First-principles data

| Compound | Space group | Case | Method | Remark | Result |
|---|---|---|---|---|---|
| AlGa4Sb3Se3 | Pmm2 | - | DFT-PBEsol | doubtful: the gap is so narrow that the bands may be inverted | electron effective mass 0.08 electron masses |
| BaMoF6 | - | (11-20) film, about 11 Å thick (on the ordered crystal's own axes), with H for the outermost F | DFT-PBEsol | - | magnetic moment 0.25 μB per atom |
| SrCaCuN | Cmcm | - | DFT-r2SCAN | - | lattice constant a 3.747 Å; lattice constant b 19.36 Å; lattice constant c 4.716 Å; density 3.986 g/cm³; mean distance to the nearest neighbour 2.487 Å; mean distance from Sr to its 2 nearest neighbours 2.585 Å |
| Co2AsTe2 | - | Al on the As site (Al_As) in a sheet, 1 in every 7 substituted | DFT-HSE06 | - | density of states within about 0.4 eV of the Fermi level 0.199 states/eV per atom |
| IrNiCuAl | - | slab model of the (110) surface, roughly 8 angstroms thick | DFT (LDA) | - | density of states within about 0.2 eV of the Fermi level 0.708 states/eV per atom |
| PtAgCuAl3 | Pmm2 | Zn substituting for Cu, 1 in 4 | DFT-r2SCAN | - | density of states within about 0.4 eV of the Fermi level 0.380 states/eV per atom |
| In2GaTe3 | C2/m | (100) surface, t_film = 12.8 Å | DFT-r2SCAN | - | density of states within about 0.2 eV of the Fermi level 0.348 states/eV per atom |
| SrPtAl2Si | I4mm | (100) surface, 6.3 Å film | DFT-r2SCAN | doubtful | density of states within about 0.2 eV of the Fermi level 0.470 states/eV per atom |